{"formula": "strontium rhodium copper germanide SrRhCuGe2", "sg": "I-4m2, #119", "xc": "r2SCAN+rVV10", "compression modulus [GPa]": 86}
{"formula": "aluminum vanadium oxide Al2VO4", "sg": "P4122, #91", "xc": "r2SCAN+U", "compression modulus [GPa]": 218}